Calculated properties

Compound & Space group & Method & Result \\
\hline
CoSBr & Pmmn & rVV10 & formation energy -0.59 eV atom⁻¹ \\
Ba$_{2}$MoWO$_{8}$ & I-4 & PET-OMAD-S (machine-learned potential) & elastic modulus C$_{44}$ 26.56 GPa; maximum zone-centre phonon frequency ω$_{max}$ of the modelled cell 910.0 1/cm; Poisson's ratio (Voigt–Reuss–Hill average) 0.320; polycrystalline longitudinal elastic wave velocity v$_{l}$ 4.025 km s⁻¹; polycrystalline transverse sound velocity 2.070 km s⁻¹; elastic-constant Debye temperature T$_{D}$ 271.1 K \\